Calculated properties

According to B3LYP-D4/C-PCM, the second intermediate in the aqueous cleavage of the Si-Si bond of Si(SiH3)2(OH)-SiH3 (a cluster model of silicon) by water (helped by NH3) (3 further explicit waters, etchant at 1 mol/L, associative path; at this point: with the bond broken and a new group on the center) has a Si-Si bond distance (bond to the leaving group) of 4.067 Å.

According to B3LYP-D4/C-PCM, the third transition state in the aqueous cleavage of the Si-Si bond of Si(SiH3)2(OH)-SiH3 (a cluster model of silicon) by water (helped by ethylenediamine) (3 further explicit waters, etchant at 1 mol/L, associative path; at this point: H transfer) has a Si-Si bond distance (bond to the leaving group) of 3.965 Å and an absolute value of the imaginary frequency of 1122 cm^-1.